DFT results

Within r2SCAN, a neutral Rh vacancy (site 2 of 4) in Rh8Pt3 (C2/m) (33-atom cell) is found to have an electronic DOS in a window of about ±0.4 eV centered on the Fermi energy of 1.410 states/eV per atom.